formula, symmetry, system, lab value, functional, remark, result
YAG (Al5Y3O12), "Ia-3d, No. 230", iron replacing yttrium, -, r²SCAN with HSE06 band edges, -, (-/0) defect level above the top of the valence band 3.54 eV; (-/0) defect level below the bottom of the conduction band 2.71 eV; (2-/-) defect level above the top of the valence band 5.96 eV; (2-/-) defect level below the bottom of the conduction band 0.30 eV
strontianite (SrCO3), "Pnma, No. 62", "fluorine replacing oxygen, site 4c at 0.1 0.25 0.59", -, r²SCAN with HSE06 band edges, further charges may be stable, (-/+) defect level above the top of the valence band 3.48 eV; (-/+) defect level below the bottom of the conduction band 2.97 eV
2H-WTe2, -, fluorine replacing tellurium, -, HSE06, -, (0/+) defect level above the top of the valence band 0.50 eV; (0/+) defect level below the bottom of the conduction band 0.74 eV; (-/0) defect level above the top of the valence band 1.21 eV; (-/0) defect level below the bottom of the conduction band 0.03 eV
SnAl4O7, "Pmn21, No. 31", tin self-interstitial, -, HSE06, further charges may be stable, (+/2+) defect level above the top of the valence band 1.95 eV; (+/2+) defect level below the bottom of the conduction band 2.72 eV; (0/+) defect level above the top of the valence band 2.92 eV; (0/+) defect level below the bottom of the conduction band 1.75 eV
Cu2O3, "Fdd2, No. 43", copper self-interstitial, -, r²SCAN with HSE06 band edges, further charges may be stable, (2+/3+) defect level above the top of the valence band 0.59 eV
ZrCoBi, F-43m, interstitial H, -, HSE06, -, (-/+) defect level above the top of the valence band 1.09 eV; (-/+) defect level below the bottom of the conduction band 0.22 eV
As2TeSe2, "C2/m, No. 12", "tin replacing arsenic, site 4i at 0.12 0 0.43", -, HSE06, further charges may be stable, (-/+) defect level above the top of the valence band 0.31 eV; (-/+) defect level below the bottom of the conduction band 0.68 eV
C16H17N3O4, "P-1, No. 2", "hydrogen-site vacancy, site 2i at 0.19 0.44 0.7", -, r²SCAN+rVV10 with HSE06 band edges, -, (0/+) defect level above the top of the valence band 0.69 eV; (0/+) defect level below the bottom of the conduction band 1.91 eV
GeTe2O6, "P21/c, No. 14", chromium replacing tellurium, -, DD-RSH-CAM, -, (+/2+) defect level above the top of the valence band 0.17 eV
alpha-TiNBr, "Pmmn, No. 59", bromine self-interstitial, -, HSE06, -, (-/+) defect level above the top of the valence band 1.16 eV; (-/+) defect level below the bottom of the conduction band 0.44 eV
HfO2, "Pca21, No. 29", hafnium-site vacancy, -, r²SCAN with HSE06 band edges, -, (3-/-) defect level above the top of the valence band 1.73 eV; (3-/-) defect level below the bottom of the conduction band 4.35 eV
anatase TiO2, -, interstitial silicon atom, -, r²SCAN with HSE06 band edges, further charges may be stable, (3+/4+) defect level above the top of the valence band 3.57 eV; (3+/4+) defect level below the bottom of the conduction band 0.07 eV; (2+/3+) defect level above the top of the valence band 3.60 eV; (2+/3+) defect level below the bottom of the conduction band 0.04 eV; (+/2+) defect level above the top of the valence band 3.62 eV; (+/2+) defect level below the bottom of the conduction band 0.02 eV
SiB3, Imma, "Si vacancy, site 8h at 0 0.15 0.0", -, DD-RSH-CAM, further charges may be stable, (-/0) defect level above the top of the valence band 1.47 eV; (-/0) defect level below the bottom of the conduction band 0.67 eV
theta-Al2O3, -, oxygen divacancy (V_{O}–V_{O}), -, r2SCAN, at or just beyond a band edge in HSE06, (2-/-) defect level above the top of the valence band 6.03 eV
BaPdS2, Cmcm, S vacancy, -, DD-RSH-CAM, further charges may be stable, (+/2+) defect level above the top of the valence band 0.35 eV; (+/2+) defect level below the bottom of the conduction band 1.60 eV; (0/+) defect level above the top of the valence band 1.26 eV; (0/+) defect level below the bottom of the conduction band 0.69 eV
Nb2ZnBa3O9, "P-3m1, No. 164", antisite niobium on the zinc sublattice, -, r²SCAN with HSE06 band edges, further charges may be stable, (2+/3+) defect level above the top of the valence band 3.82 eV; (2+/3+) defect level below the bottom of the conduction band 0.53 eV; (0/2+) defect level above the top of the valence band 3.87 eV; (0/2+) defect level below the bottom of the conduction band 0.49 eV
alpha-SnS, -, indium replacing tin, -, HSE06, -, (0/+) defect level above the top of the valence band 0.16 eV; (0/+) defect level below the bottom of the conduction band 1.02 eV; (-/0) defect level above the top of the valence band 0.29 eV; (-/0) defect level below the bottom of the conduction band 0.88 eV
Zn2SrAs2, "P-3m1, No. 164", antisite zinc on the arsenic sublattice, -, HSE06, -, (2-/-) defect level above the top of the valence band 1.01 eV; (2-/-) defect level below the bottom of the conduction band 0.14 eV
CaMgSi, Pnma, interstitial H, -, HSE06, further charges may be stable, (-/+) defect level above the top of the valence band 0.03 eV; (-/+) defect level below the bottom of the conduction band 0.27 eV
rhombohedral TiBaO3, -, interstitial chromium atom, -, r²SCAN with HSE06 band edges, further charges may be stable, (5+/6+) defect level above the top of the valence band 0.63 eV; (4+/5+) defect level above the top of the valence band 0.99 eV
La2MgTiO6, P21/c, Mn on Mg's site, -, r²SCAN with HSE06 band edges, further charges may be stable, (2+/5+) defect level above the top of the valence band 0.19 eV
Ga3CuAs2Te2, "P-4m2, No. 115", tellurium-site vacancy, -, HSE06, -, (2-/0) defect level above the top of the valence band 0.51 eV; (2-/0) defect level below the bottom of the conduction band 0.42 eV
ZnBr2, I41/acd, "O on Br's site, site 16d at 0 0.25 0.0", -, DD-RSH-CAM, -, (+/2+) defect level above the top of the valence band 0.15 eV; (0/+) defect level above the top of the valence band 1.15 eV; (0/+) defect level below the bottom of the conduction band 5.00 eV
BiCa2F, "P21/c, No. 14", fluorine-site vacancy, -, DD-RSH-CAM, -, (0/+) defect level above the top of the valence band 0.73 eV; (0/+) defect level below the bottom of the conduction band 1.02 eV; (-/0) defect level above the top of the valence band 1.70 eV; (-/0) defect level below the bottom of the conduction band 0.05 eV
alpha-BaZn2As2, Pnma, "Fe on Zn's site, site 4c at 0.1 0.25 0.05", -, HSE06, -, (-/0) defect level above the top of the valence band 0.69 eV; (-/0) defect level below the bottom of the conduction band 0.09 eV
diamond cubic Si, Fd-3m, H on Si's site, "Si (Fd-3m): defect level below the conduction band = 0.16 eV (for H, donor, DLTS), defect level below the conduction band = 0.6 eV (for H, acceptor (0/-), isolated atomic hydrogen), defect level below the conduction band = 0.6 eV (for H, acceptor, H0/H- transition, isolated monatomic hydrogen, approximate, capacitance transient)", HSE06, -, (0/+) defect level above the top of the valence band 0.35 eV; (0/+) defect level below the bottom of the conduction band 0.79 eV; (-/0) defect level above the top of the valence band 0.85 eV; (-/0) defect level below the bottom of the conduction band 0.29 eV
2H-MoS2, -, germanium replacing molybdenum, -, r²SCAN+rVV10 with HSE06 band edges, -, (2-/-) defect level above the top of the valence band 0.86 eV; (2-/-) defect level below the bottom of the conduction band 0.62 eV
Be2SnSiAs4, I-4, Cr on Sn's site, -, HSE06, -, (-/0) defect level above the top of the valence band 0.46 eV; (-/0) defect level below the bottom of the conduction band 0.85 eV; (2-/-) defect level above the top of the valence band 1.16 eV; (2-/-) defect level below the bottom of the conduction band 0.16 eV
ordered W0.5Mo0.5S2, "Amm2, No. 38", molybdenum self-interstitial, -, r²SCAN+rVV10 with HSE06 band edges, further charges may be stable, (+/2+) defect level above the top of the valence band 0.37 eV
Zr3SiO8, "I-42m, No. 121", oxygen self-interstitial, -, HSE06, -, (+/2+) defect level above the top of the valence band 0.37 eV
AlPS4, P-42c, S vacancy, -, r²SCAN+rVV10 with HSE06 band edges, -, (0/+) defect level above the top of the valence band 0.66 eV; (2-/0) defect level below the bottom of the conduction band 0.97 eV
Sr2MgBiSb, Cmc21, Sb vacancy, -, DD-RSH-CAM, -, (+/2+) defect level above the top of the valence band 0.38 eV; (+/2+) defect level below the bottom of the conduction band 0.86 eV; (0/+) defect level above the top of the valence band 1.22 eV; (0/+) defect level below the bottom of the conduction band 0.03 eV